First-principles data

HSE06 with spin–orbit coupling predicts that holes in orthorhombic ZnGeN2 [Pna21] has a maximum power factor divided by relaxation time at 300 K with a Seebeck coefficient magnitude of at least 100 μV/K of 12 ×10¹⁰ W/(m K² s). HSE06 with spin–orbit coupling predicts that free holes in lacroixite (NaAl(PO4)F) has a (S²σ/τ)_max at T = 300 K of 10 ×10¹⁰ W/(m K² s), a (S²σ/τ)_max at T = 600 K of 18 ×10¹⁰ W/(m K² s) and a (S²σ/τ)_max at T = 900 K of 21 ×10¹⁰ W/(m K² s). HSE06 with spin–orbit coupling predicts that conduction electrons in monoclinic CdSe2O5 [No. 15] has a (S²σ/τ)_max at T = 300 K of 7.1 ×10¹⁰ W/(m K² s), a (S²σ/τ)_max at T = 600 K of 14 ×10¹⁰ W/(m K² s) and a (S²σ/τ)_max at T = 900 K of 18 ×10¹⁰ W/(m K² s). HSE06 with spin–orbit coupling gives electrons in BaCaMgAsP [Cmc21] a maximum power factor divided by relaxation time at 600 K with a Seebeck coefficient magnitude of at least 100 μV/K of 10 ×10¹⁰ W/(m K² s) and a maximum power factor divided by relaxation time at 900 K with a Seebeck coefficient magnitude of at least 100 μV/K of 21 ×10¹⁰ W/(m K² s).